Calculated properties

Formula, Space group, Case, Theory, Remark, Largest host-atom relaxation distance [Å]
CrB-type SiZr, -, "neutral hydrogen in an interstitial position (H_i), periodic cell with 24 atoms", DFT (PBEsol), -, 0.056
ruthenium iridium bromide RuIrBr6, P-31m, "neutral native iridium interstitial (Ir_i), periodic cell with 24 atoms", r²SCAN+D3(BJ), -, 0.128
AsGa2P, R3m, "neutral native arsenic interstitial (As_i), periodic cell with 32 atoms", DFT (PBEsol), -, 1.620
In2PAs, P3m1, "neutral In interstitial, 32-atom cell", DFT (PBE), -, 0.267
AsGaInN, R3m, "neutral native nitrogen interstitial (N_i), -1% biaxial strain in the (0001) plane of the ordered structure, 28-atom supercell", DFT (PBE), -, 1.352
Mo2SSe2Te5W2, Cm, "neutral fluorine in an interstitial position (F_i), periodic cell with 24 atoms", r²SCAN+rVV10, -, 0.112
hafnium zirconium oxide Hf3ZrO8, Amm2, "neutral oxygen-site vacancy (V_O) (site 1 of 6), periodic cell with 24 atoms", DFT (PBEsol), -, 0.074
yttrium scandium indium nitride Y2Sc2InN5, C2/m, "neutral hydrogen in an interstitial position (H_i), periodic cell with 30 atoms", DFT (PBE), -, 0.276
WP2, Cmc21, "neutral P vacancy (5-fold site), 36-atom cell", DFT (PBE), -, 0.150
GaAl5N3As3, P3m1, "neutral N interstitial, 48-atom cell", r2SCAN meta-GGA, -, 0.335
AsSbSiZn, R3m, "neutral native zinc interstitial (Zn_i), periodic cell with 28 atoms", DFT (PBEsol), -, 0.113
CGe6Si7, P1, "neutral silicon-site vacancy (V_Si) (site 5 of 7), periodic cell with 28 atoms", DFT-LDA, -, 0.565
WSn3S8, R-3m, "neutral S interstitial, 24-atom cell", DFT (PBE), -, 1.049
gold chromium sulfide AuCrS2, R-3m, "neutral oxygen in an interstitial position (O_i), periodic cell with 28 atoms", DFT (PBE), -, 0.487
Ag9Ga2Sn, P-3, "neutral Sn interstitial, 36-atom cell", r2SCAN meta-GGA, "doubtful: the cell, or its vacuum, may be too small for this result", 1.492
intermetallic TiNb2Al9, C2/m, "neutral carbon in an interstitial position (C_i), periodic cell with 36 atoms", DFT (PBEsol), -, 0.099